r2SCAN+rVV10 predicts that Ge2TeSe in P4/mmm, #123 (remark: doubtful) has an E_mix (ref. GeTe and GeSe, both Fm-3m) of 35.02 meV per atom.